Computed values

## IrCl(CO)3 on the (111) surface of iridium precovered with 5.8 CO species per nm², 1.03 nm² cell
RPBE//rev-vdW-DF2 results
remark: the same calculation in rev-vdW-DF2 missed its lab check on clean surfaces; the layer rearranges into a higher form than its reference, and a lower one may exist
adsorption energy (negative values indicate binding): 0.09 eV

## N2H4/freestanding 1L-MoS2 with V_S in the top S plane at a concentration of 1 per 16 sites of that plane, coverage 0.72 per nm², intact
r2SCAN+rVV10 results
remark: not checked against measurements
E_ads (negative for stable adsorption): -0.44 eV

## trisilylamine adsorbed on fluorinated bixbyite Y2O3(111), with 3.1 bridging F per nm², coverage 0.52 per nm², intact
RPBE-D3//r2SCAN+rVV10 results
remark: not checked against measurements
E_ads (negative for stable adsorption): -0.93 eV

## OH adsorbed on bare monoclinic WO3(001), coverage 0.92 per nm², intact
ωB97M-V//r2SCAN+rVV10 results
remark: not checked against measurements
E_ads (negative for stable adsorption): -0.83 eV

## O2 on fluorinated m-ZrO2(001) (7.5 bridging F/nm²), coverage 0.93 per nm², intact
rev-vdW-DF2//r2SCAN+rVV10 results
remark: not checked against measurements
E_ads (negative for stable adsorption): -0.19 eV

## SiH(CH3)3 adsorbed on Ru(0001) already carrying 9.8 O adatoms per square nanometre, 1.02 nm² cell
RPBE//rev-vdW-DF2 results
remark: the same calculation in rev-vdW-DF2 missed its lab check on clean surfaces
adsorption energy (negative values indicate binding): -0.27 eV

## Ni(dmap)2 adsorbed on Al/Ni-terminated NiAl(110) precovered with 21.9 Ni per nm², 1.64 nm² cell, dmap: 1-dimethylamino-2-propoxide
r2SCAN+rVV10//rev-vdW-DF2 results
remark: the same calculation in rev-vdW-DF2 missed its lab check on clean surfaces; may include the slab's own magnetism
adsorption energy (negative values indicate binding): -3.66 eV

## OH adsorbed on bare Nb(110), coverage 0.81 per nm², intact
r2SCAN+rVV10 results
remark: this method missed its lab check
E_ads (negative for stable adsorption): -5.20 eV